Computed values

Calculations on AsAuGeTe (space group R3m) with r²SCAN+rVV10 yield a bulk modulus of 62 GPa.

With r²SCAN+rVV10, we obtain for AsInMg2Te2 (space group Cmc21) a bulk modulus of 43 GPa.

Calculations on Ge2Ir3 (space group P-3m1) with r²SCAN yield a bulk modulus of 227 GPa.

With r²SCAN, we obtain for Li2Zn3Sn2S8 (space group P-4) a bulk modulus of 46 GPa.

Calculations on NiPd4Pt8Sc (space group P-1) with r²SCAN yield a bulk modulus of 216 GPa.

Calculations on Gd8O24V7 (space group P-1) with r²SCAN yield a bulk modulus of 168 GPa.

With r²SCAN, we obtain for AgCu2O4 (space group P21/c) a bulk modulus of 81 GPa.

With r²SCAN, we obtain for Se3Ta2 (space group P21/m) a bulk modulus of 71 GPa.